First-principles data

Mo_6 on clean W-terminated WC(0001), no chemical reaction with the support / RPBE (remark: the same calculation in r2SCAN+rVV10 missed its lab check; a larger cell may hold a lower, longer shape) / energy of the heaped or upright form less the flat-lying form: 0.68 eV
Rh_6 cluster on the clean AlN(101̄0) surface, no chemical reaction with the support / r2SCAN+rVV10 (remark: this method missed its lab check; a larger cell may hold a lower, longer shape; the flat form isn't level) / energy of the heaped or upright form less the flat-lying form: 0.39 eV
a 3-atom Cu cluster on Ge(100)-(2×1), with one H on each dimer atom, unreacted with the surface / r2SCAN+rVV10 (remark: this method missed its lab check; rests on an intact structure that is metastable against reacting with the surface; the flat form isn't level) / energy of the heaped or upright form less the flat-lying form: 0.00 eV
a 4-atom Mo cluster on α-cristobalite SiO2(101) with 4.9 Cl per nm², unreacted with the surface / r2SCAN+rVV10 (remark: this method missed its lab check; a much lower form may have been missed; rests on an intact structure that is metastable against reacting with the surface; the flat form may be barely stable, or a saddle) / energy of the heaped or upright form less the flat-lying form: -1.75 eV
Sb ad-cluster of 6 atoms on Ru(0001), no chemical reaction with the support / r2SCAN+rVV10 (remark: this method missed its lab check; a larger cell may hold a lower, longer shape) / energy of the heaped or upright form less the flat-lying form: 3.20 eV
3-atom Cu cluster on Si(100)-(2×1):H with one H on each dimer atom, no chemical reaction with the support / rev-vdW-DF2 (remark: the same calculation in r2SCAN+rVV10 missed its lab check; rests on an intact structure that is metastable against reacting with the surface; the flat form isn't level) / energy of the heaped or upright form less the flat-lying form: 0.44 eV
Ir_2 cluster on monolayer WSe₂, no chemical reaction with the support / rev-vdW-DF2 (remark: the same calculation in r2SCAN+rVV10 missed its lab check; rests on an intact structure that is metastable against reacting with the surface; its magnetic state differs between methods; the flat form isn't level) / energy of the heaped or upright form less the flat-lying form: -0.17 eV
Ru 2-atom cluster supported on TiN(111) with a complete NH layer occupying the next layer of N sites, no chemical reaction with the support / RPBE (remark: the same calculation in r2SCAN+rVV10 missed its lab check; rests on an intact structure that is metastable against reacting with the surface; an idealized termination) / energy of the heaped or upright form less the flat-lying form: -0.75 eV
Cu_2 cluster on H-terminated Si₀.₅Ge₀.₅(100)-(2×1) (one H per dimer atom), no chemical reaction with the support / rev-vdW-DF2 (remark: the same calculation in r2SCAN+rVV10 missed its lab check; an atom lies within the surface; rests on an intact structure that is metastable against reacting with the surface) / energy of the heaped or upright form less the flat-lying form: 0.35 eV
5-atom Mo cluster on β-Si₃N₄(101̄0) with 4.5 NH₂ and 4.5 NH per nm², no chemical reaction with the support / GGA-PBEsol (remark: the same calculation in r2SCAN+rVV10 missed its lab check; the flat form isn't level) / energy of the heaped or upright form less the flat-lying form: -2.12 eV
Mo ad-cluster of 4 atoms on Ag(111), no chemical reaction with the support / r2SCAN+rVV10 (remark: this method missed its lab check; rests on an intact structure that is metastable against reacting with the surface) / energy of the heaped or upright form less the flat-lying form: 0.93 eV
Ni ad-cluster of 5 atoms on Rh(111), no chemical reaction with the support / GGA-PBEsol (remark: the same calculation in r2SCAN+rVV10 missed its lab check) / energy of the heaped or upright form less the flat-lying form: 1.04 eV
6-atom Cu cluster on bare hexagonal La2O3(0001), no chemical reaction with the support / rev-vdW-DF2 (remark: the same calculation in r2SCAN+rVV10 missed its lab check) / energy of the heaped or upright form less the flat-lying form: 0.28 eV
Mg_3 on clean α-Al₂O₃(0001), no chemical reaction with the support / rev-vdW-DF2 (remark: the same calculation in r2SCAN+rVV10 missed its lab check) / energy of the heaped or upright form less the flat-lying form: 1.01 eV
Ag ad-cluster of 4 atoms on W(110), no chemical reaction with the support / r2SCAN+rVV10 (remark: this method missed its lab check) / energy of the heaped or upright form less the flat-lying form: 1.00 eV
Au_4 cluster on the clean GaAs(110) surface, no chemical reaction with the support / HSE06+D3(BJ)//r2SCAN+rVV10 (remark: the same calculation in r2SCAN+rVV10 missed its lab check; the flat form isn't level) / energy of the heaped or upright form less the flat-lying form: 0.70 eV
Mo_3 on clean α-MoO₃(010), no chemical reaction with the support / r2SCAN+rVV10 (remark: this method missed its lab check; an atom lies within the surface) / energy of the heaped or upright form less the flat-lying form: -0.32 eV
a 4-atom Ni cluster on monolayer WS2, unreacted with the surface / rev-vdW-DF2 (remark: the same calculation in r2SCAN+rVV10 missed its lab check) / energy of the heaped or upright form less the flat-lying form: 0.24 eV
6-atom Cu cluster on bare bixbyite In2O3(111), no chemical reaction with the support / GGA-PBEsol (remark: the same calculation in r2SCAN+rVV10 missed its lab check) / energy of the heaped or upright form less the flat-lying form: -0.45 eV
Ru_4 cluster on graphene, no chemical reaction with the support / r2SCAN+rVV10 (remark: this method missed its lab check) / energy of the heaped or upright form less the flat-lying form: -0.55 eV
a 4-atom Sb cluster on bare monoclinic HfO2(-111), unreacted with the surface / HSE06+D3(BJ)//r2SCAN+rVV10 (remark: the same calculation in r2SCAN+rVV10 missed its lab check; the flat form isn't level) / energy of the heaped or upright form less the flat-lying form: -0.25 eV
Pt_3 on bare wz-ZnO(101̄0), no chemical reaction with the support / rev-vdW-DF2 (remark: the same calculation in r2SCAN+rVV10 missed its lab check; rests on an intact structure that is metastable against reacting with the surface; the flat form isn't level) / energy of the heaped or upright form less the flat-lying form: 0.53 eV
In_5 cluster on the clean MgO(100) surface, no chemical reaction with the support / r2SCAN+rVV10 (remark: this method missed its lab check) / energy of the heaped or upright form less the flat-lying form: 0.16 eV
a 2-atom Rh cluster on monolayer MoSe2, unreacted with the surface / r2SCAN+rVV10 (remark: this method missed its lab check; rests on an intact structure that is metastable against reacting with the surface) / energy of the heaped or upright form less the flat-lying form: 1.33 eV
Pt_5 cluster on monolayer MoS₂, no chemical reaction with the support / r2SCAN+rVV10 (remark: this method missed its lab check) / energy of the heaped or upright form less the flat-lying form: -1.24 eV
Ti ad-cluster of 5 atoms on Mo(110), no chemical reaction with the support / GGA-PBEsol (remark: the same calculation in r2SCAN+rVV10 missed its lab check) / energy of the heaped or upright form less the flat-lying form: 1.72 eV
Pd_3 cluster on the clean GaN(101̄0) surface, no chemical reaction with the support / r2SCAN+rVV10 (remark: this method missed its lab check) / energy of the heaped or upright form less the flat-lying form: 1.26 eV
a 4-atom Mo cluster on bare cubic TaN(100), distorted, unreacted with the surface / GGA-PBEsol (remark: the same calculation in r2SCAN+rVV10 missed its lab check; rests on an intact structure that is metastable against reacting with the surface; a soft, vacancy-free slab, unlike the real crystal) / energy of the heaped or upright form less the flat-lying form: 2.14 eV
a 3-atom Ru cluster on bare monoclinic ZrO2(-111), unreacted with the surface / rev-vdW-DF2 (remark: the same calculation in r2SCAN+rVV10 missed its lab check; its magnetic state differs between methods; the flat form isn't level) / energy of the heaped or upright form less the flat-lying form: 0.45 eV
Cu ad-cluster of 4 atoms on Co(0001), no chemical reaction with the support / r2SCAN+rVV10 (remark: this method missed its lab check) / energy of the heaped or upright form less the flat-lying form: 0.80 eV
Pt ad-cluster of 4 atoms on Cu(111), no chemical reaction with the support / r2SCAN+rVV10 (remark: this method missed its lab check; a larger cell may hold a lower, longer shape; the heaped form may be barely stable, or a saddle) / energy of the heaped or upright form less the flat-lying form: 1.33 eV
Bi_3 on clean tetragonal W₂N(001) (β-Mo₂N structure), no chemical reaction with the support / r2SCAN+rVV10 (remark: this method missed its lab check; the slab's magnetism may be an artefact; the surface is metastable, as it has a lower form) / energy of the heaped or upright form less the flat-lying form: 3.51 eV